Computed values

At the PBEsol on HSE06 geometries level, the (V_{O} + N_{O}) complex in θ-Al₂O₃ (charge 0, spin 1/2, on the O site with 3 Al at a mean 1.83 Å and the O site with 4 Al at a mean 1.93 Å, about Cs symmetry, nucleus: Al with 3 O at 1.75 to 1.78 Å, with the most spin) (remark: this charge is never the stable one; the isotropic part lacks core polarization) shows a ²⁷Al isotropic hyperfine coupling constant of 581 MHz and an axial part b of the aluminum-27 hyperfine interaction (A∥ = A_iso + 2b) of 30.5 MHz.

At the PBEsol on HSE06 geometries level, the (Zr_{Al} + Mg_{Al}) complex in w-AlN (charge -1, spin 1/2, about Cs symmetry, nucleus: Al with 4 N at 1.83 to 1.90 Å, 3.13 Å from the atom with the most spin, mean of 2 alike) (remark: the isotropic part lacks core polarization) shows a ²⁷Al isotropic hyperfine coupling constant of 5.35 MHz and an axial part b of the aluminum-27 hyperfine interaction (A∥ = A_iso + 2b) of 1.10 MHz.

At the PBEsol on HSE06 geometries level, the (Hᵢ + Al_{Ti}) complex in rutile (TiO₂) (charge +1, spin 1/2, about C1 symmetry, nucleus: Al with 6 O at 1.87 to 1.96 Å, part of the defect, 1.94 Å from the atom with the most spin) (remark: the isotropic part lacks core polarization) shows a ²⁷Al isotropic hyperfine coupling constant of -15.9 MHz and an axial part b of the aluminum-27 hyperfine interaction (A∥ = A_iso + 2b) of 0.66 MHz.

At the HSE06 level, the (Cᵢ + Al_{C}) complex in C [Fd-3m, no. 227] (charge 0, spin 1/2, about C1 symmetry, nucleus: Al with 5 C at 1.79 to 2.24 Å, part of the defect, 4.11 Å from the atom with the most spin) (remark: the isotropic part lacks core polarization) shows a ²⁷Al isotropic hyperfine coupling constant of 1.45 MHz and an axial part b of the aluminum-27 hyperfine interaction (A∥ = A_iso + 2b) of 1.21 MHz.

According to HSE06, the (Al_{Ge} + Al_{Ge}) complex in argutite (GeO₂) (charge 0, spin 1, about Cs symmetry, nucleus: Al with 6 O at 1.82 to 1.98 Å, part of the defect, 1.98 Å from the atom with the most spin) (remark: the isotropic part lacks core polarization) has a ²⁷Al isotropic hyperfine coupling constant of -14.4 MHz and an axial part b of the aluminum-27 hyperfine interaction (A∥ = A_iso + 2b) of -0.48 MHz.

At the PBEsol on HSE06 geometries level, the (B_{Si} + Al_{Si}) complex in β-SiC (3C polytype, charge -1, spin 1/2, about Cs symmetry, nucleus: Al with 4 C at 1.96 to 2.12 Å, part of the defect, 2.12 Å from the atom with the most spin) (remark: the isotropic part lacks core polarization) shows a ²⁷Al isotropic hyperfine coupling constant of -1.30 MHz and an axial part b of the aluminum-27 hyperfine interaction (A∥ = A_iso + 2b) of 11.0 MHz.

According to r2SCAN on HSE06 geometries, the (F_{O} + Al_{Hf}) complex in ferroelectric orthorhombic HfO₂ (charge -1, spin 1/2, on the O site with 3 Hf at a mean 2.10 Å, about C1 symmetry, nucleus: Al with 5 O at 1.89 to 2.00 Å and 1 F at 1.94 Å, part of the defect, 3.94 Å from the atom with the most spin) (remark: this charge is never the stable one; the electron may be partly the host's own; the isotropic part lacks core polarization) has a ²⁷Al isotropic hyperfine coupling constant of -0.69 MHz and an axial part b of the aluminum-27 hyperfine interaction (A∥ = A_iso + 2b) of -0.33 MHz.